Relaxed structures from a DFT study of Se on As's site at the Ga core of the 90° Shockley partial in GaAs (F-43m)

They can include metastable forms and reference structures, such as a clean host or a free molecule. Learned potentials proposed many of the starting structures, and made any amorphous part.

The defect in the dipole's cell (As287Ga288Se, charge +1), relaxed in r2SCAN:
576
Lattice="19.6274 -19.6999 0.0151 21.968 19.6999 -0.0305 0 0 16.0337" pbc="T T T"
As 20.427 -16.822 0.01
Ga 22.715 -15.989 0.011
As 15.679 -13.529 0.01
As 22.62 -13.534 0.007
Ga 18 -12.707 0.011
As 10.981 -10.251 0.022
As 17.969 -10.247 0.008
Ga 20.289 -9.432 0.006
As 20.326 -6.973 0.006
As 27.202 -6.99 -0.001
Ga 22.643 -6.15 0.002
Ga 29.505 -6.202 0.018
Ga 8.603 -6.122 0.017
Ga 15.709 -6.141 0.001
As 8.5 -3.651 0.018
As 22.766 -3.69 0
As 29.562 -3.744 0.012
Ga 3.808 -2.864 0.015
Ga 18.201 -2.866 0
Ga 25.086 -2.862 -0.007
As 18.539 -0.422 0.001
Ga 1.099 0.42 0.021
As 35.444 2.828 0.003
As 21.145 2.874 -0.004
As 14.354 2.995 -0.009
Ga 16.643 3.747 0
Ga 23.476 3.712 -0.007
Ga 37.755 3.713 -0.012
As 30.602 6.107 0.031
As 16.708 6.182 0.005
As 23.585 6.166 -0.003
Ga 19.003 6.989 -0.002
Ga 25.914 6.98 0.002
Ga 32.939 6.959 0
As 12.134 9.409 -0.013
As 19.022 9.436 0.002
As 25.95 9.442 -0.002
Ga 14.43 10.204 0.026
Ga 21.32 10.264 -0.006
Ga 28.276 10.264 0.01
As 21.28 12.72 -0.01
As 28.251 12.733 -0.006
Ga 16.687 13.463 -0.01
Ga 23.583 13.544 -0.012
As 23.473 16 -0.022
Ga 18.847 16.799 -0.02
As 3.446 -0.413 0.079
Ga 7.816 0.465 0.058
Ga 30.587 3.621 0.085
As 14.404 12.642 0.068
Ga 31.872 -3.017 0.215
Ga 13.907 0.608 0.238
As 32.429 -0.627 0.725
Ga 11.692 0.614 1.344
As 34.723 -0.617 1.741
Ga 12.181 -6.067 1.948
As 12.259 -3.574 1.88
As 28.792 -0.475 1.948
Ga 24.331 0.429 1.932
As 10.955 2.921 1.898
Ga 8.702 7.013 1.947
As 16.98 -16.814 2.011
Ga 19.283 -15.981 2.016
As 19.168 -13.53 2.012
As 26.042 -13.496 1.989
Ga 14.471 -12.742 2.016
Ga 21.473 -12.711 2.01
As 14.467 -10.259 2.01
As 21.439 -10.257 2.007
As 28.306 -10.257 1.988
Ga 30.616 -9.509 2.001
Ga 9.817 -9.393 2.03
Ga 16.802 -9.432 2.015
Ga 23.74 -9.43 2.007
As 30.606 -7.082 2.007
As 16.843 -6.963 2.019
As 23.77 -6.979 2.005
As 9.829 -6.898 2.02
Ga 19.181 -6.151 2.012
Ga 26.075 -6.174 2.001
As 5.027 -3.666 2.026
As 19.31 -3.69 2.017
As 26.168 -3.717 1.998
Ga 35.105 -3.036 2.008
Ga 21.648 -2.856 2.001
Ga 28.471 -2.932 2.013
Ga 14.707 -2.803 1.979
As 21.976 -0.408 1.984
Ga 17.503 0.418 2.028
Ga 39.269 0.434 1.97
As 4.232 2.877 1.999
As 17.719 2.872 2.004
As 24.639 2.875 1.987
Ga 34.154 3.576 2.008
Ga 20.024 3.702 2.003
Ga 27.011 3.672 1.997
Ga 6.478 3.769 1.975
Ga 13.207 3.814 1.971
As 27.089 6.141 2
As 34.101 6.076 1.995
As 13.266 6.232 2.001
As 20.129 6.156 2.002
Ga 29.436 6.945 2.041
Ga 15.573 6.98 2.01
Ga 22.437 6.99 2.002
As 15.58 9.416 2.025
As 22.473 9.448 2
As 29.463 9.433 2.015
Ga 17.87 10.238 2.007
Ga 24.788 10.274 2.001
As 17.831 12.686 2.006
As 24.762 12.735 1.995
Ga 20.115 13.523 1.996
Ga 27.08 13.571 2.003
As 20.004 15.977 1.983
Ga 22.282 16.817 1.98
As 21.956 19.274 1.984
Ga 32.891 -6.304 2.115
Ga 7.346 -2.792 2.073
As 15.205 -0.391 2.055
Ga 4.644 0.431 2.064
As 31.708 2.773 2.138
As 32.854 -3.873 2.239
As 7.045 -0.335 2.208
Ga 31.035 0.398 2.454
As 11.751 -0.376 3.654
Ga 11.177 -2.762 3.93
As 38.073 -0.429 3.913
Ga 27.647 0.407 3.902
Ga 35.69 0.416 3.879
Ga 9.85 3.806 3.936
As 9.846 6.234 3.941
As 20.436 -16.821 4.017
Ga 22.725 -15.99 4.024
As 15.675 -13.54 4.015
As 22.616 -13.541 4.014
Ga 17.998 -12.715 4.015
Ga 24.905 -12.715 4.01
As 10.982 -10.26 4.027
As 17.971 -10.257 4.013
As 24.864 -10.271 4.008
Ga 27.16 -9.478 3.998
Ga 13.305 -9.389 4.006
Ga 20.29 -9.438 4.011
As 20.329 -6.981 4.01
As 27.159 -7.045 4.005
As 13.327 -6.898 3.988
Ga 29.468 -6.335 4.011
Ga 22.642 -6.152 4.007
Ga 15.685 -6.109 4.02
Ga 8.67 -6.008 4.031
As 29.461 -3.92 4.001
As 36.236 -3.768 4.031
As 22.762 -3.697 4.003
As 15.783 -3.641 4.033
As 8.695 -3.497 4.037
Ga 3.783 -2.875 4.02
Ga 25.077 -2.875 3.998
Ga 18.168 -2.847 4.018
As 3.446 -0.42 4.015
As 25.349 -0.421 3.973
Ga 1.124 0.425 3.992
Ga 14.056 0.401 4.05
Ga 20.874 0.424 4.02
As 28.15 2.83 4.024
As 14.284 2.872 3.958
As 21.156 2.874 4.003
As 35.414 2.859 3.996
As 7.568 3.004 3.994
Ga 16.583 3.686 4.002
Ga 23.488 3.705 3.995
Ga 37.751 3.702 3.978
As 16.682 6.139 4.012
As 23.596 6.166 4
Ga 32.94 6.945 4.008
Ga 12.137 7.018 4.004
Ga 18.982 6.963 4.005
Ga 25.926 6.989 4.001
As 12.129 9.443 4.009
As 19.011 9.414 4.006
As 25.969 9.459 4.001
Ga 14.439 10.193 4.037
Ga 21.309 10.252 4.004
Ga 28.3 10.3 4.011
As 21.272 12.707 3.999
As 28.305 12.785 4
Ga 16.688 13.481 4.018
Ga 23.572 13.533 3.996
As 23.455 15.988 3.986
Ga 18.85 16.819 3.98
As 18.522 -0.404 4.072
Ga 30.57 3.613 4.133
As 30.596 6.1 4.073
As 14.422 12.622 4.078
Ga 31.669 -3.044 4.243
Ga 8.073 0.622 4.302
As 31.154 -0.639 4.771
Ga 10.307 0.608 5.34
As 28.851 -0.623 5.762
As 34.777 -0.48 5.927
Ga 39.247 0.422 5.926
As 10.943 2.927 5.909
As 16.956 -16.822 6.016
Ga 19.267 -15.993 6.02
As 19.158 -13.538 6.022
As 26.041 -13.499 6.026
Ga 14.508 -12.7 6.019
Ga 21.466 -12.72 6.02
As 21.43 -10.265 6.018
As 28.309 -10.26 6.001
As 14.485 -10.232 6.007
Ga 30.61 -9.484 6.029
Ga 9.816 -9.395 6.031
Ga 16.817 -9.421 6.015
Ga 23.731 -9.44 6.011
As 30.604 -7.055 6.038
As 16.856 -6.962 6.01
As 23.755 -6.992 6.013
As 9.828 -6.902 6.03
Ga 19.19 -6.15 6.013
Ga 26.061 -6.203 6.011
Ga 12.174 -6.055 6.011
As 26.128 -3.757 6.011
As 4.996 -3.7 6.015
As 19.32 -3.695 6.009
As 12.23 -3.567 6.013
Ga 28.427 -3.027 5.986
Ga 21.656 -2.861 6.009
Ga 35.079 -2.944 6.018
Ga 7.299 -2.81 6.019
As 21.988 -0.415 6.015
Ga 24.307 0.44 5.996
As 4.229 2.88 6.014
As 17.697 2.867 6.011
As 24.621 2.884 6.008
Ga 13.234 3.719 5.972
Ga 20.015 3.69 6.003
Ga 26.977 3.7 6.001
Ga 34.233 3.692 6.038
Ga 6.489 3.763 6.022
As 20.124 6.148 6.008
As 13.258 6.165 5.991
As 27.077 6.161 6.013
As 34.154 6.155 6.011
Ga 8.707 7.003 5.963
Ga 15.557 6.961 6.017
Ga 22.435 6.977 6.004
Ga 29.42 6.973 6.049
As 15.575 9.401 6.038
As 22.469 9.435 6.006
As 29.456 9.451 6.023
Ga 17.869 10.222 6.011
Ga 24.783 10.257 6.005
As 17.839 12.667 6.01
As 24.75 12.717 5.999
Ga 20.116 13.53 6.001
Ga 27.064 13.546 5.998
As 20.005 15.988 5.988
Ga 22.286 16.827 5.989
As 21.974 19.287 5.962
Ga 32.899 -6.292 6.092
Ga 14.643 -2.78 6.057
As 6.744 -0.4 6.091
Ga 4.465 0.419 6.055
Ga 17.329 0.423 6.069
As 32.867 -3.858 6.173
As 14.933 -0.331 6.196
As 31.908 2.825 6.152
Ga 32.55 0.443 6.46
As 10.195 -0.388 7.64
Ga 10.812 -2.776 7.916
As 25.507 -0.42 7.938
Ga 27.9 0.419 7.897
Ga 35.93 0.392 7.882
Ga 9.87 3.776 7.927
As 20.426 -16.823 8.026
Ga 22.714 -15.991 8.025
As 15.678 -13.528 8.028
As 22.62 -13.535 8.024
Ga 18 -12.707 8.028
Ga 24.901 -12.674 8.016
As 10.981 -10.25 8.038
As 17.969 -10.247 8.025
As 24.877 -10.233 8.016
Ga 13.314 -9.415 8.016
Ga 20.289 -9.431 8.022
Ga 27.182 -9.438 8.005
As 20.325 -6.973 8.023
As 27.202 -6.99 8.016
As 13.356 -6.941 7.992
Ga 29.506 -6.202 8.035
Ga 8.592 -6.118 8.034
Ga 15.705 -6.138 8.017
Ga 22.642 -6.149 8.019
As 36.228 -3.794 8.005
As 8.502 -3.66 8.033
As 15.833 -3.682 8.012
As 22.766 -3.69 8.017
As 29.563 -3.744 8.029
Ga 3.804 -2.865 8.03
Ga 18.194 -2.865 8.017
Ga 25.086 -2.862 8.01
As 18.537 -0.422 8.015
As 38.227 -0.435 7.965
Ga 1.098 0.419 8.036
Ga 20.858 0.425 7.999
As 35.444 2.828 8.02
As 7.627 2.884 7.997
As 21.143 2.873 8.012
As 28.186 2.858 7.982
As 14.362 3.003 8.007
Ga 23.474 3.71 8.01
Ga 37.754 3.714 8.005
Ga 16.646 3.754 8.016
As 30.601 6.107 8.047
As 9.841 6.207 7.961
As 16.713 6.188 8.022
As 23.583 6.164 8.014
Ga 12.139 6.982 7.992
Ga 19.006 6.993 8.014
Ga 25.912 6.977 8.018
Ga 32.938 6.96 8.017
As 12.134 9.411 8.003
As 19.024 9.439 8.019
As 25.947 9.438 8.015
Ga 14.431 10.205 8.042
Ga 21.32 10.265 8.01
Ga 28.271 10.26 8.027
As 21.28 12.72 8.007
As 28.245 12.725 8.011
Ga 16.688 13.464 8.007
Ga 23.581 13.544 8.004
As 23.47 15.999 7.994
Ga 18.849 16.8 7.996
As 3.439 -0.415 8.09
Ga 7.906 0.406 8.067
Ga 30.586 3.621 8.102
As 14.404 12.644 8.085
Ga 31.873 -3.017 8.232
Ga 13.897 0.623 8.283
As 32.43 -0.626 8.741
Ga 11.65 0.614 9.307
As 34.724 -0.616 9.758
As 12.242 -3.567 9.869
Ga 24.33 0.429 9.948
As 10.971 2.932 9.911
As 16.979 -16.814 10.028
Ga 19.282 -15.982 10.031
As 19.168 -13.53 10.029
As 26.042 -13.501 10.003
Ga 14.47 -12.742 10.033
Ga 21.472 -12.711 10.025
As 14.466 -10.258 10.027
As 21.439 -10.257 10.023
As 28.306 -10.259 10.006
Ga 30.616 -9.509 10.017
Ga 9.816 -9.39 10.046
Ga 16.802 -9.431 10.031
Ga 23.74 -9.429 10.022
As 30.606 -7.082 10.025
As 16.842 -6.963 10.035
As 23.769 -6.978 10.021
As 9.829 -6.897 10.031
Ga 19.18 -6.15 10.028
Ga 26.075 -6.174 10.017
Ga 12.178 -6.051 9.96
As 5.019 -3.671 10.042
As 19.309 -3.69 10.032
As 26.168 -3.717 10.014
Ga 35.106 -3.036 10.025
Ga 21.646 -2.855 10.018
Ga 28.471 -2.932 10.029
Ga 14.688 -2.807 9.995
As 28.791 -0.475 9.965
As 21.975 -0.408 9.999
Ga 17.508 0.415 10.046
Ga 39.27 0.433 9.989
As 4.231 2.876 10.013
As 17.721 2.871 10.019
As 24.638 2.875 10.003
Ga 34.154 3.576 10.025
Ga 20.024 3.702 10.019
Ga 27.01 3.672 10.014
Ga 6.481 3.761 9.967
Ga 13.213 3.825 9.982
As 27.088 6.141 10.017
As 34.101 6.077 10.012
As 13.272 6.241 10.017
As 20.13 6.156 10.019
Ga 8.701 7.011 9.959
Ga 15.577 6.987 10.026
Ga 22.437 6.989 10.019
As 15.582 9.421 10.042
As 22.472 9.447 10.017
As 29.463 9.433 10.031
Ga 17.872 10.242 10.024
Ga 24.786 10.272 10.017
As 17.832 12.689 10.023
As 24.759 12.733 10.012
Ga 20.116 13.525 10.013
Ga 27.076 13.567 10.016
As 20.004 15.978 10.001
Ga 22.283 16.818 9.997
As 21.957 19.275 10.003
Ga 32.891 -6.303 10.132
Ga 7.337 -2.797 10.073
As 15.217 -0.398 10.071
Ga 4.631 0.429 10.075
Ga 29.436 6.945 10.057
As 7.013 -0.344 10.201
As 31.708 2.773 10.155
As 32.854 -3.873 10.257
Ga 31.035 0.398 10.471
As 11.776 -0.373 11.638
Ga 11.175 -2.755 11.921
As 38.073 -0.429 11.931
Ga 27.647 0.407 11.919
Ga 35.69 0.416 11.896
Ga 9.857 3.81 11.935
As 20.435 -16.821 12.034
Ga 22.723 -15.989 12.034
As 15.675 -13.54 12.032
As 22.615 -13.54 12.03
Ga 17.998 -12.715 12.031
Ga 24.904 -12.715 12.02
As 10.982 -10.26 12.043
As 17.971 -10.257 12.03
As 24.864 -10.271 12.023
Ga 27.16 -9.478 12.014
Ga 13.304 -9.387 12.024
Ga 20.29 -9.438 12.027
As 20.329 -6.981 12.027
As 27.159 -7.045 12.022
As 13.326 -6.894 12
Ga 29.468 -6.335 12.028
Ga 22.642 -6.151 12.023
Ga 15.685 -6.11 12.037
Ga 8.671 -6.009 12.04
As 29.46 -3.92 12.017
As 36.236 -3.768 12.048
As 22.762 -3.696 12.019
As 15.784 -3.644 12.042
As 8.694 -3.497 12.04
Ga 3.782 -2.876 12.034
Ga 25.077 -2.874 12.014
Ga 18.169 -2.847 12.034
As 3.445 -0.42 12.036
As 25.348 -0.421 11.989
Ga 1.123 0.425 12.014
Ga 20.879 0.424 12.038
As 28.15 2.83 12.041
As 14.291 2.875 11.968
As 21.157 2.875 12.02
As 35.414 2.859 12.013
As 7.567 3.016 12.001
Ga 16.588 3.688 12.016
Ga 23.489 3.706 12.012
Ga 37.752 3.702 11.995
As 16.683 6.141 12.027
As 9.848 6.237 11.958
As 23.597 6.167 12.017
Ga 32.94 6.946 12.025
Ga 12.14 7.019 12.018
Ga 18.984 6.964 12.022
Ga 25.927 6.989 12.018
As 12.129 9.444 12.026
As 19.012 9.415 12.023
As 25.97 9.459 12.017
Ga 21.309 10.252 12.022
Ga 28.3 10.3 12.026
As 21.272 12.708 12.017
As 28.305 12.785 12.014
Ga 16.688 13.481 12.035
Ga 23.572 13.533 12.013
As 23.455 15.988 12.004
Ga 18.85 16.819 11.997
As 18.53 -0.405 12.089
Ga 14.07 0.407 12.056
Ga 30.57 3.613 12.149
As 30.596 6.1 12.09
Ga 14.44 10.194 12.054
As 14.422 12.622 12.095
Ga 31.669 -3.044 12.26
Ga 8.004 0.623 12.277
As 31.154 -0.639 12.788
Ga 10.274 0.676 13.204
As 28.851 -0.622 13.778
As 34.776 -0.48 13.944
Ga 39.246 0.422 13.945
As 10.945 2.928 13.927
As 16.957 -16.822 14.033
Ga 19.268 -15.993 14.037
As 19.158 -13.538 14.038
As 26.039 -13.491 14.04
Ga 14.508 -12.7 14.036
Ga 21.465 -12.719 14.036
As 21.43 -10.265 14.035
As 28.309 -10.259 14.019
As 14.485 -10.232 14.023
Ga 30.61 -9.484 14.046
Ga 9.818 -9.397 14.047
Ga 16.818 -9.423 14.032
Ga 23.731 -9.441 14.026
As 16.857 -6.963 14.026
As 23.755 -6.992 14.029
As 9.829 -6.901 14.043
Ga 19.191 -6.151 14.03
Ga 26.06 -6.203 14.027
Ga 12.176 -6.061 14.026
As 26.128 -3.757 14.027
As 4.999 -3.698 14.032
As 19.321 -3.695 14.025
As 12.241 -3.559 14.007
Ga 28.426 -3.027 14.002
Ga 21.657 -2.861 14.026
Ga 35.078 -2.944 14.035
Ga 7.307 -2.823 14.019
As 21.991 -0.415 14.034
Ga 24.309 0.44 14.014
As 4.226 2.883 14.029
As 17.699 2.869 14.027
As 24.622 2.885 14.025
Ga 13.244 3.715 13.981
Ga 20.018 3.692 14.021
Ga 26.978 3.701 14.018
Ga 6.48 3.775 14.023
As 20.124 6.149 14.026
As 13.257 6.162 14.007
As 27.078 6.162 14.03
As 34.154 6.155 14.028
Ga 8.707 7.004 13.979
Ga 15.557 6.958 14.033
Ga 22.436 6.979 14.021
As 22.47 9.437 14.023
As 29.457 9.452 14.039
Ga 17.869 10.22 14.028
Ga 24.785 10.259 14.021
As 17.839 12.666 14.027
As 24.752 12.719 14.016
Ga 20.116 13.529 14.019
Ga 27.068 13.546 14.012
As 20.005 15.987 14.006
Ga 22.286 16.827 14.006
As 21.973 19.287 13.982
As 30.604 -7.055 14.055
Ga 32.899 -6.292 14.109
Ga 14.662 -2.782 14.071
As 6.752 -0.407 14.105
Ga 4.46 0.424 14.075
Ga 17.343 0.426 14.086
Ga 34.234 3.692 14.055
Ga 29.421 6.973 14.066
As 15.574 9.399 14.055
As 32.867 -3.858 14.19
As 14.946 -0.335 14.199
As 31.908 2.825 14.169
Ga 32.55 0.443 14.477
Se 10.174 -0.403 15.65
Ga 10.845 -2.897 15.949
Ga 27.901 0.419 15.914
Ga 35.928 0.392 15.899
Ga 9.876 3.779 15.945
Ga 24.899 -12.673 16.034
As 24.877 -10.232 16.033
Ga 13.315 -9.418 16.032
Ga 27.182 -9.437 16.022
As 13.358 -6.942 16.008
As 36.227 -3.795 16.021
As 15.84 -3.684 16.029
As 25.509 -0.42 15.955
As 38.224 -0.436 15.982
Ga 20.861 0.426 16.018
As 7.62 2.921 16.013
As 28.186 2.858 15.999
As 9.841 6.208 15.978
Ga 12.141 6.98 16.009
